Crystal; System; Method; Remark; Result
the reaction CH3OH* → CH2OH* + H* on Ru(10-15) precovered with 1.8 acac per nm²; 1.69 nm² cell, acac: acetylacetonate; rev-vdW-DF2; "this method missed its lab check on clean surfaces' barriers; any barrier to entering the layer is left out"; energy of the transition state relative to the gas-phase reactant -0.63 eV
Co(CH2CHCH2)(CO)3* → Co(CH2CHCH)(CO)3* + H* on Co/Si-terminated CoSi(100) with 2.6 preadsorbed N(CH3)2 per nm²; cell cross-section 1.56 nm^2; rev-vdW-DF2; this method missed its lab check on clean surfaces' barriers; "energy of the transition state relative to the gas-phase reactant -1.22 eV; energy of the transition state less that on the clean surface, both relative to the gas 0.23 eV"
elimination of one CH3CH(CH2)CH3 ligand from surface-bound Al(CH3CH(CH2)CH3)2(ethylcyclopentadienyl), leaving Al(CH3CH(CH2)CH3)(ethylcyclopentadienyl)* and CH3CH(CH2)CH3* on the Al/Ru-terminated (110) face of RuAl; -; RPBE//rev-vdW-DF2; -; energy of the transition state relative to the gas-phase reactant -0.31 eV
reaction Rh(EtCp)(cod)* → Rh(cyclo[C(CHCH3)CHCHCHCH])(cod)* + H* on Rh(211) precovered with 7.9 O per nm²; 1.78 nm² cell, cod: 1,5-cyclooctadiene; optB88-vdW//rev-vdW-DF2; "the same calculation in rev-vdW-DF2 missed its lab check on clean surfaces' barriers; the barrier may be too high, as the path starts above the reactants' lowest state; the surface itself rearranges; the layer rearranges into a higher form than its reference, and a lower one may exist; any barrier to entering the layer is left out"; energy of the transition state relative to the gas-phase reactant -0.31 eV
bond-breaking step (CH3)3CNH2* → CH3C(CH2)(CH3)NH2* + hydrogen adatom on iridium (111) with a preadsorbed CH2CHCH2 density of 2.9 nm⁻²; cell cross-section 1.03 nm^2; optB88-vdW//rev-vdW-DF2; "the same calculation in rev-vdW-DF2 missed its lab check on clean surfaces' barriers; any barrier to entering the layer is left out"; energy of the transition state relative to the gas-phase reactant -0.28 eV
the reaction H2* → 2 H* on Si-terminated tetragonal MoSi2(112) precovered with 8.1 Cl per nm²; 1.24 nm² cell; RPBE//rev-vdW-DF2; "the layer has a lower arrangement that the search missed; the surface itself rearranges; counts from the reactant's rearranged layer; may include a further rebuilding of the surface; DFT didn't follow the whole path"; energy of the transition state relative to the gas-phase reactant 1.19 eV
reaction chd* → cyclo[CH2CHCHCHCHCH]* + H* on Mo(110) precovered with 1.7 PhEt per nm²; 1.75 nm² cell, PhEt: ethylbenzene, chd: 1,3-cyclohexadiene; optB88-vdW//rev-vdW-DF2; "the same calculation in rev-vdW-DF2 missed its lab check on clean surfaces' barriers; the layer rearranges into a higher form than its reference, and a lower one may exist; the search may have missed a lower arrangement of the layer; any barrier to entering the layer is left out"; energy of the transition state relative to the gas-phase reactant -1.80 eV
reaction Ti(N(CH3)2)3(Cp)* → Ti(N(CH3)2)3* + (Cp)* on Si-terminated C54-TiSi2(111) precovered with 17.6 Ti per nm²; cell cross-section 1.82 nm^2; RPBE//rev-vdW-DF2; the program warned about an electronic state; energy of the transition state relative to the gas-phase reactant -0.95 eV
SiH3N(CH3)2* → SiH2N(CH3)2* + H* on Si-terminated RhSi(011) (MnP type, b < a < c) with 20.2 Rh nm⁻² preadsorbed; cell cross-section 1.58 nm^2; RPBE//rev-vdW-DF2; "the path may rise further; only an estimate, as no saddle converged; a reactant or product has no intact minimum"; energy of the transition state relative to the gas-phase reactant 0.23 eV
SiI3OC(CH3)(CHC(CH3)(O))* → acac* + SiI3* step on NiSi(010) (Ni/Si termination, axes b < a < c); acac: acetylacetonate; rev-vdW-DF2; "this method missed its lab check; it probably has a faster way to split; only an estimate, as no saddle converged"; energy of the transition state relative to the gas-phase reactant -2.70 eV
decomposition of AlI3* to AlI2* + I* over Al/Rh-terminated RhAl(110) in the presence of preadsorbed atomic fluorine (11.9 atoms/nm²); cell cross-section 1.01 nm^2; rev-vdW-DF2; "this method missed its lab check on clean surfaces' barriers; the layer has a lower arrangement that the search missed; the saddle has no imaginary mode on a rigid slab; the surface itself rearranges; counts from the reactant's rearranged layer; may include a further rebuilding of the surface; any barrier to entering the layer is left out"; energy of the transition state relative to the gas-phase reactant -2.51 eV
elementary step TaF5* → TaF4* + F* on Al3Ta(110) (Al termination) with CH3 pre-adsorbed at 7.2 per nm²; cell cross-section 1.4 nm^2; RPBE//rev-vdW-DF2; "the layer has a lower arrangement that the search missed; the saddle has no imaginary mode on a rigid slab; the layer rearranges into a lower form than its reference; any barrier to entering the layer is left out"; energy of the transition state relative to the gas-phase reactant 1.94 eV
the reaction Sc(Me-amd)Cp2* → ScCp2* + Me-amd* on Al/Sc-terminated Al3Sc(111) precovered with 6.9 H per nm²; 2.03 nm² cell, Me-amd: N,N'-dimethylacetamidinate; r²SCAN+rVV10//rev-vdW-DF2; "the same calculation in rev-vdW-DF2 missed its lab check on clean surfaces' barriers; the search may have missed a lower arrangement of the layer; any barrier to entering the layer is left out; only an estimate, as no saddle converged; further bonds break past the saddle"; energy of the transition state relative to the gas-phase reactant 0.33 eV
reaction Ni(dmap)2* → Ni(dmap)* + dmap* on Al/Ni-terminated NiAl(110) precovered with 1.2 dmap per nm²; 1.64 nm² cell, dmap: 1-dimethylamino-2-propoxide; rev-vdW-DF2; "this method missed its lab check on clean surfaces' barriers; the layer has a lower arrangement that the search missed; the search may have missed a lower arrangement of the layer; any barrier to entering the layer is left out; DFT didn't follow the whole path"; energy of the transition state relative to the gas-phase reactant -1.44 eV
the reaction Si2Cl6* → 2 SiCl3* on Si-terminated Mo3Si(110) precovered with 3.0 PF3 per nm²; 1.35 nm² cell; rev-vdW-DF2; "this method missed its lab check on clean surfaces' barriers; the layer rearranges into a higher form than its reference, and a lower one may exist; any barrier to entering the layer is left out; only an estimate, as no saddle converged"; energy of the transition state relative to the gas-phase reactant 0.02 eV
elementary step NbBr5* → NbBr4* + Br* on NbSi2(10-12) (Si termination) with N(CH3)2 pre-adsorbed at 3.3 per nm²; cell cross-section 1.53 nm^2; RPBE//rev-vdW-DF2; "the saddle has no imaginary mode on a rigid slab; the search may have missed a lower arrangement of the layer"; "energy of the transition state relative to the gas-phase reactant 0.63 eV; energy of the transition state less that on the clean surface, both relative to the gas 1.59 eV"
reaction Cu(P(CH3)3)(acac)* → Cu(P(CH3)3)* + acac* on Al-terminated θ-CuAl2(001) precovered with 16.4 H per nm²; 1.83 nm² cell, acac: acetylacetonate; RPBE//rev-vdW-DF2; "the surface itself rearranges; the layer rearranges into a higher form than its reference, and a lower one may exist; may include a further rebuilding of the surface; further bonds break past the saddle"; energy of the transition state relative to the gas-phase reactant 0.78 eV
dissociation of adsorbed IrCl3 into adsorbed IrCl2 and adsorbed Cl on the Si-terminated (011) surface of IrSi (b < a < c setting) precovered with 8.3 I per nm²; cell cross-section 1.57 nm^2; RPBE//rev-vdW-DF2; "the layer rearranges into a higher form than its reference, and a lower one may exist; any barrier to entering the layer is left out; only an estimate, as no saddle converged"; energy of the transition state relative to the gas-phase reactant 0.20 eV
reaction Co(acac)3* → Co(CH3C(O)CHC(CH2)O)(acac)2* + H* on Si-terminated CoSi2(111) precovered with 5.4 Cl per nm²; 1.49 nm² cell, acac: acetylacetonate; rev-vdW-DF2; "this method missed its lab check on clean surfaces' barriers; any barrier to entering the layer is left out"; energy of the transition state relative to the gas-phase reactant -0.12 eV